Computed values

We ran MACE-MPA-0 (machine-learned potential) on the (010) VHfSi4 surface [Amm2] (5.3 Å thick) and found that its surface energy σ is 1.80 J/m^2.
When the (11-20) Al4GaSb5 surface [R3m] (8.7 Å thick) is calculated with r2SCAN meta-GGA, the surface energy σ is 0.62 J/m^2.
We ran DFT (PBE) on the (110) ZnMg2 surface [C2/c] (8.6 Å thick) and found that its surface energy σ is 0.81 J/m^2.
When the (001) B20 MnSi surface (4.5 Å thick) is calculated with DFT (PBE) (remark: doubtful: it includes the strain energy of another functional's geometry), the surface energy σ is 2.05 J/m^2.
We ran DFT (PBEsol) on the (001) surface of wolframite InTaO4 [P2/c] (5.2 Å film) and found that its surface energy σ is 1.31 J/m^2.
We ran r2SCAN+D4 on the (11-20) anti-CdCl2-type Cs2O surface (8.3 Å thick) (remark: doubtful: it includes the strain energy of another functional's geometry) and found that its surface energy σ is 0.24 J/m^2.
We ran PET-MAD-S 1.6 (machine-learned potential) on the (11-20) BAlAsSb surface [P3m1] (3.8 Å thick) and found that its surface energy σ is 0.17 J/m^2.
When the (001) MoSi2-type AlAu2 surface (13.1 Å thick) is calculated with EAM (force field), the surface energy σ is 1.40 J/m^2.